First-principles data

r2SCAN with independent particles and HSE06's gap, where absorption reaches 1 per μm gives Ca$_{2}$F$_{2}$O$_{2}$ (P$\bar{3}$m1, No. 164) (gap: HSE06, wavelength: 589, thickness: 500) an absorption onset (α = 1 μm⁻¹) of 5.56 eV.
an independent-particle absorption spectrum (r2SCAN, shifted to HSE06's gap) gives Pt$_{3}$Se$_{8}$V$_{2}$ (Pbam, No. 55) (remark: by direct transitions alone, 0.10 eV above the indirect gap) an absorption onset (α = 1 μm⁻¹) of 0.92 eV.
r2SCAN with independent particles and HSE06's gap, where absorption reaches 1 per μm gives Br$_{2}$CdSeSn (Cmcm, No. 63) (gap: HSE06, wavelength: 589, thickness: 500) (remark: by direct transitions alone, 0.20 eV above the indirect gap) an absorption onset (α = 1 μm⁻¹) of 3.05 eV.
r2SCAN+rVV10 with independent particles and HSE06's gap, where absorption reaches 1 per μm gives BaLi$_{2}$S$_{2}$ (I4/mmm, No. 139) (remark: 0.33 eV above the gap) an absorption onset (α = 1 μm⁻¹) of 3.26 eV.